Computed values

Tl2O3 (space group C2/m); r²SCAN; maximum on-site magnetic moment: 0.56 Bohr magnetons; magnetization: 0.00 T; FM stabilisation energy against the most favourable competing order: -2.8 meV per magnetic atom
MnFe4 (space group Fmmm); r²SCAN; maximum on-site magnetic moment: 3.25 Bohr magnetons; magnetization: 0.00 T; magnitude of the spin polarization at the Fermi level: 0.00 %; FM stabilisation energy against the most favourable competing order: -9 meV per magnetic atom
Cr2RuS5 (space group P-1); r²SCAN+rVV10; maximum on-site magnetic moment: 2.56 Bohr magnetons; FM stabilisation energy against the most favourable competing order: -73 meV per magnetic atom
VTiO3 (space group R-3); r²SCAN+U; maximum on-site magnetic moment: 2.06 Bohr magnetons; magnetization: 0.00 T; FM stabilisation energy against the most favourable competing order: -210.8 meV per magnetic atom
In4Fe3CoO12 (space group P21/m); r²SCAN+U; maximum on-site magnetic moment: 3.87 Bohr magnetons; magnetization: 0.00 T; FM stabilisation energy against the most favourable competing order: -217 meV per magnetic atom
V2SrO4Se2 (space group P-1); r²SCAN (remark: the magnetic order is undecided); maximum on-site magnetic moment: 1.13 Bohr magnetons; magnetization: 0.10 T; magnitude of the spin polarization at the Fermi level: 46 %; FM stabilisation energy against the most favourable competing order: 0.0 meV per magnetic atom
MnCuLaSrO6 (space group R3); r²SCAN+U; maximum on-site magnetic moment: 2.59 Bohr magnetons; magnetization: 0.00 T; FM stabilisation energy against the most favourable competing order: -15 meV per magnetic atom
Ga6Co6Sc (space group Immm); GGA-PBEsol (remark: the magnetic order is undecided); maximum on-site magnetic moment: 0.61 Bohr magnetons; magnetization: 0.19 T; magnitude of the spin polarization at the Fermi level: 52 %; FM stabilisation energy against the most favourable competing order: 3 meV per magnetic atom
CmPS3 (space group Pna21); r²SCAN+rVV10 (remark: the magnetic order is undecided); maximum on-site magnetic moment: 6.70 Bohr magnetons; magnetization: 0.00 T; FM stabilisation energy against the most favourable competing order: -1 meV per magnetic atom
ZnAgCoMoVSi (space group P1); r²SCAN (remark: the magnetic order is undecided); maximum on-site magnetic moment: 0.46 Bohr magnetons; magnetization: 0.01 T
Cu2SeO6 (space group C2/m); r²SCAN+rVV10; maximum on-site magnetic moment: 0.67 Bohr magnetons; magnetization: 0.11 T; FM stabilisation energy against the most favourable competing order: 7 meV per magnetic atom
Zn2OsRuMn4C (space group Pmmm); r²SCAN; maximum on-site magnetic moment: 3.05 Bohr magnetons; magnetization: 1.35 T; magnitude of the spin polarization at the Fermi level: 12 %; FM stabilisation energy against the most favourable competing order: 38.6 meV per magnetic atom
VBiO3 (space group P21/c); r²SCAN+U; maximum on-site magnetic moment: 1.53 Bohr magnetons; magnetization: 0.00 T; FM stabilisation energy against the most favourable competing order: -2 meV per magnetic atom
LiRuO3 (space group R3c); HSE; maximum on-site magnetic moment: 1.44 Bohr magnetons; magnetization: 0.00 T; FM stabilisation energy against the most favourable competing order: -141 meV per magnetic atom
GaCoCr2 (space group Pmma); r²SCAN (remark: the magnetic order is undecided); maximum on-site magnetic moment: 2.50 Bohr magnetons; magnetization: 0.00 T; magnitude of the spin polarization at the Fermi level: 0.00 % [experimental value: GaCoCr2 (phase not stated): saturation magnetisation 0.0528 T (possibly incomplete atomic order)]
MoSr2OS3 (space group Cmcm); r²SCAN; maximum on-site magnetic moment: 0.83 Bohr magnetons; magnetization: 0.00 T; FM stabilisation energy against the most favourable competing order: -81.7 meV per magnetic atom
CoLu (space group I41/amd); r²SCAN; maximum on-site magnetic moment: 1.30 Bohr magnetons; magnetization: 0.00 T; magnitude of the spin polarization at the Fermi level: 0.00 %; FM stabilisation energy against the most favourable competing order: -43 meV per magnetic atom
Fe6CN3 (space group P1); r²SCAN; maximum on-site magnetic moment: 2.75 Bohr magnetons; magnetization: 0.04 T; magnitude of the spin polarization at the Fermi level: 2 %
IrOF4 (space group P-1); r²SCAN; maximum on-site magnetic moment: 0.86 Bohr magnetons; magnetization: 0.00 T
InNiO3 (space group Pnma); r²SCAN+U; maximum on-site magnetic moment: 1.16 Bohr magnetons; magnetization: 0.23 T; magnitude of the spin polarization at the Fermi level: 100 %; FM stabilisation energy against the most favourable competing order: 46 meV per magnetic atom
VRhInO6 (space group Pc); r²SCAN (remark: the magnetic order is undecided); maximum on-site magnetic moment: 0.57 Bohr magnetons; magnetization: 0.12 T; magnitude of the spin polarization at the Fermi level: 95 %; FM stabilisation energy against the most favourable competing order: 0.0 meV per magnetic atom
CuPt2ScO6 (space group P2); r²SCAN; maximum on-site magnetic moment: 0.65 Bohr magnetons; magnetization: 0.00 T; FM stabilisation energy against the most favourable competing order: -2 meV per magnetic atom
CuAuO(SeO3) (space group P-1); r²SCAN+rVV10; maximum on-site magnetic moment: 0.64 Bohr magnetons; magnetization: 0.00 T; FM stabilisation energy against the most favourable competing order: -4 meV per magnetic atom
V3LaO6 (space group C2/m); HSE; maximum on-site magnetic moment: 1.47 Bohr magnetons; magnetization: 0.00 T; FM stabilisation energy against the most favourable competing order: -72 meV per magnetic atom
TcWNa2O6 (space group P21/c); r²SCAN+U; maximum on-site magnetic moment: 1.50 Bohr magnetons; magnetization: 0.00 T; FM stabilisation energy against the most favourable competing order: -147.7 meV per magnetic atom
NbHf2Co2N5 (space group P21/m); r²SCAN; maximum on-site magnetic moment: 1.96 Bohr magnetons; magnetization: 0.00 T; FM stabilisation energy against the most favourable competing order: -38 meV per magnetic atom
Ta2RuO7 (space group Pmmm); r²SCAN+rVV10; maximum on-site magnetic moment: 0.61 Bohr magnetons; magnetization: 0.00 T; FM stabilisation energy against the most favourable competing order: -70 meV per magnetic atom
PdMn3F8 (space group P2); r²SCAN+U; maximum on-site magnetic moment: 4.24 Bohr magnetons; magnetization: 0.22 T; FM stabilisation energy against the most favourable competing order: -51 meV per magnetic atom
Li2Mn(CO3)2(O2) (space group P-1); r²SCAN+U; maximum on-site magnetic moment: 2.62 Bohr magnetons; magnetization: 0.00 T; FM stabilisation energy against the most favourable competing order: -19 meV per magnetic atom
PbMn2As2 (space group I4/mmm); r²SCAN; maximum on-site magnetic moment: 3.86 Bohr magnetons; magnetization: 0.00 T; magnitude of the spin polarization at the Fermi level: 0.00 %; FM stabilisation energy against the most favourable competing order: -295 meV per magnetic atom
Sr5B2C4 (space group P4/m); r²SCAN+rVV10; maximum on-site magnetic moment: 0.06 Bohr magnetons; magnetization: 0.01 T; magnitude of the spin polarization at the Fermi level: 15 %; FM stabilisation energy against the most favourable competing order: 7 meV per magnetic atom
MnP-type iron(II) sulfide (space group Pnma); r²SCAN+rVV10; maximum on-site magnetic moment: 3.16 Bohr magnetons; magnetization: 0.00 T; FM stabilisation energy against the most favourable competing order: -199 meV per magnetic atom [experimental value: FeS (hexagonal): ordered moment 4 μB (for Fe, neutron diffraction)]